Computed values

Formula; Symmetry; System; Functional; Result
Cu2O3; Pn-3m; in the Ag2O3 lattice; GGA-PBEsol; "average DOS within approximately ±0.2 eV of the Fermi level 1.106 states/eV per atom; largest atomic spin magnetic moment 0.000 μ_B"
rock-salt TiN; Fm-3m; -; SCAN; "average DOS within approximately ±0.2 eV of the Fermi level 0.404 states/eV per atom; mean magnitude of the group velocity on the Fermi surface 7.382 10⁵ m/s"
ReTiS3Se; P3m1; under 3 GPa; PBE+D3(BJ); average DOS within approximately ±0.2 eV of the Fermi level 0.700 states/eV per atom
ReSnSe4; P2/m; under 1.5 GPa; r2SCAN+rVV10; "average DOS within approximately ±0.2 eV of the Fermi level 0.474 states/eV per atom; spin polarisation in the vicinity of the Fermi level -18.96 %; largest atomic spin magnetic moment 0.605 μ_B"
NbZrBa2O6; P4/mmm; -1.5% axial strain in the [001] direction; revPBE; "average DOS within approximately ±0.2 eV of the Fermi level 0.231 states/eV per atom; E_strain 2.644 meV atom⁻¹; applied uniaxial stress (σ > 0 for tension) -3.801 GPa"
Sn2CdCa; P4/mmm; ε_biax = -1.2% in the (001) plane; GGA-PBE; "average DOS within approximately ±0.2 eV of the Fermi level 0.421 states/eV per atom; E_strain 1.703 meV atom⁻¹; mean in-plane stress σ_∥ (positive = tensile) -0.851 GPa"
In2O; Pn-3m; -; GGA-PBEsol; average DOS within approximately ±0.2 eV of the Fermi level 0.505 states/eV per atom
layered perovskite RuSr2O4; I4/mmm; ε_biax = +2% in the (100) plane; GGA-PBE; "average DOS within approximately ±0.2 eV of the Fermi level 0.482 states/eV per atom; spin polarisation in the vicinity of the Fermi level 5.72 %; E_strain 6.611 meV atom⁻¹; mean in-plane stress σ_∥ (positive = tensile) 3.798 GPa"
ordered TiSi0.5Ge1.5; P3m1; -; GGA-PBEsol; average DOS within approximately ±0.2 eV of the Fermi level 0.468 states/eV per atom
CuO; P63mc; -; WC; "average DOS within approximately ±0.2 eV of the Fermi level 1.115 states/eV per atom; mean magnitude of the group velocity on the Fermi surface 2.283 10⁵ m/s"
InCuAg; Imma; -; LDA; average DOS within approximately ±0.2 eV of the Fermi level 0.298 states/eV per atom
CSi2; P-3m1; -; GGA-PBE; average DOS within approximately ±0.2 eV of the Fermi level 0.218 states/eV per atom